Calculated properties

According to MACE-MPA-0 (machine-learned potential), Sn$_4$Cr in Im$\bar{3}$m has a longitudinal speed of sound in a polycrystal of 3.551 km/s, a transverse speed of sound in a polycrystal of 2.066 km/s and an elastic Debye temperature of 233.1 K.
At the vdW-DF-C09 level, Cu$_2$Ir in P$\bar{3}$m1 shows a volume of 13 Å³ per atom.
According to GGA-PBEsol, MoRuSi in I4mm (remark: without LO-TO splitting) has a top optical phonon of 373 cm⁻¹.
According to r2SCAN meta-GGA, Ni$_2$B in C2/m has a lowest optical phonon at the zone centre (negative if imaginary) of 188.5 cm⁻¹.
At the GGA-PBEsol level, Ba$_4$GeP in P4/mmm shows an elastic constant C33 of 54.88 GPa, an elastic constant C44 of 5.58 GPa, a Drude plasma energy (mean over directions) of 2.018 eV, a Drude plasma energy (in the basal plane) of 2.036 eV, a Drude plasma energy (along c) of 1.982 eV and a resistivity times mean free path, ρλ (mean over directions) of 33.73 10⁻¹⁶ Ω m².
At the r²SCAN+rVV10 level, ZrRhNiZn in F-43m shows a density of states within about 0.2 eV of the Fermi level of 0.698 states/eV per atom and a mean Fermi velocity of 3.997 10⁵ m/s.
According to GGA-PBEsol, rhombohedral CaO$_{6}$PbSrZr in R3 (uniaxial strain ∥ [1$\bar{1}$00]: -0.8%) has a volume of 14 Å³ per atom.
According to r²SCAN-L, CoNiO$_2$ in R$\bar{3}$m has a volume of 10 Å³ per atom.
At the r2SCAN meta-GGA level, FeCu4In in F-43m (remark: not the ground state) shows a bulk modulus of 131 GPa.
According to r2SCAN meta-GGA, A15 IrNb$_3$ (-0.5% equibiaxial strain in (001)) (remark: without LO-TO splitting) has a top optical phonon of 304 cm⁻¹.
According to GGA-PBEsol, VTi$_4$ZrN$_6$ in P3m1 has a density of states within about 0.4 eV of the Fermi level of 0.469 states/eV per atom, a shear modulus (Hill average) of 186.9 GPa, a Young's modulus (Hill average) of 463.8 GPa, an elastic constant C11 of 526.2 GPa, an elastic constant C12 of 164.1 GPa and an elastic constant C13 of 198.3 GPa.
According to GGA-PBEsol, SnSc$_2$Se$_4$ in Fd$\bar{3}$m has a hole mass (harmonic mean over directions) of 0.391 m_e, a shear modulus (Hill average) of 6.50 GPa, a Young's modulus (Hill average) of 18.74 GPa, an elastic constant C11 of 61.37 GPa and an elastic constant C12 of 49.49 GPa.
According to GGA-PBEsol, Al$_5$In$_2$As$_4$P$_3$ in R3m has an energy of formation of -0.4 eV per atom.
At the r2SCAN meta-GGA level, TiZr$_2$Y$_3$N$_6$ in C2/m shows a density of 6.321 g/cm³, a mean distance to the nearest neighbour of 2.284 Å, a lattice constant a of 5.694 Å, a lattice constant b of 9.858 Å, a lattice constant c of 5.761 Å and a β of the conventional cell of 109.2 °.
At the r²SCAN+D3(BJ) level, ordered P$_2$Se$_{0.25}$S$_{0.75}$ in P1 shows a density of 2.616 g/cm³, a mean distance to the nearest neighbour of 2.191 Å, a lattice constant a of 5.670 Å, a lattice constant b of 6.417 Å, a lattice constant c of 7.925 Å and a mean distance from Se to its 2 nearest neighbours of 2.289 Å.
According to SG4, AlCu$_2$Ta in P4/mmm has a volume of 14 Å³ per atom.
According to AM05, Nb2VMo in Fm-3m has a lowest optical phonon at the zone centre (negative if imaginary) of 213.7 cm⁻¹.
At the LAK level, GaAlB2N4 in Cm shows a mean electron mass of 0.72 electron masses.
According to GGA-PBEsol, Ga$_2$InBSb$_3$P in Cm (-1% equibiaxial strain in (010)) has a volume of 25 Å³ per atom.
According to WC, Ti4In2CO in P-3m1 has a volume of 14 Å³ per atom.
According to r²SCAN+rVV10, MoHf$_3$Se$_5$Te$_3$ in P3m1 has a density of states within about 0.4 eV of the Fermi level of 0.351 states/eV per atom.
According to GGA-PBEsol, CaBaSb in P4/nmm has a lowest optical phonon at the zone centre (negative if imaginary) of 44.57 cm⁻¹.
According to optB88-vdW, MgSiO$_3$ in C2/m (+1.6% equibiaxial strain in (001)) has a calculated smallest direct gap of 4.402 eV. As measured, unstrained MgSiO3 (enstatite, Pbca) has a band gap of 8.8 eV (300 K, normal-incidence specular reflectance).
At the GW (G₀W₀@HSE06) level, zinc-blende BeSe (+2.4% equibiaxial strain in (111)) shows a calculated band gap of 4.1 eV. Experimentally, unstrained BeSe (F-43m) has a band gap of 4.2 eV.
At the GGA-PBEsol level, CdNa$_2$GeSe$_4$ in I$\bar{4}$2m shows an elastic Debye temperature of 182.8 K.
According to HSE06 hybrid DFT, NiIn2 in Fm-3m (+2% biaxial strain in the (001) plane, other dimensions held) has a calculated band gap of 0.0 eV.
According to r2SCAN meta-GGA, ZnAg$_2$SiS$_2$Te$_2$ in Fmm2 has a volume of 25 Å³ per atom.
According to r2SCAN meta-GGA, GaAu$_2$Mn in Fm$\bar{3}$m (in the unit cell of MnCu$_2$Ga) has a mean distance to the nearest neighbour of 2.562 Å and a mean distance from the Au site to its 8 nearest neighbours of 2.562 Å.
At the MACE-MPA-0 (machine-learned potential) level, MnFeCaP$_2$ in I$\bar{4}$m2 (remark: doubtful: it relaxed to a cell whose proportions differ from the given one's by over 8%) shows a shear modulus (Hill average) of 73.96 GPa, a Young's modulus (Hill average) of 176.7 GPa, an elastic constant C11 of 208.8 GPa, an elastic constant C12 of 53.90 GPa, an elastic constant C13 of 59.97 GPa and an elastic constant C33 of 124.5 GPa.
At the rVV10 level, Ag$_3$Hg$_2$ in C2/m (remark: doubtful: it includes the strain energy of another functional's geometry) shows an energy of formation of 0.1 eV per atom.
According to optPBE-vdW, CdPb$_2$O$_2$I$_2$ in C2/m has a calculated band gap of 2.2 eV.
According to GGA-PBEsol, Ag$_2$BaGe$_3$ in P6/mmm has a lowest optical phonon at the zone centre (negative if imaginary) of -34.69 cm⁻¹.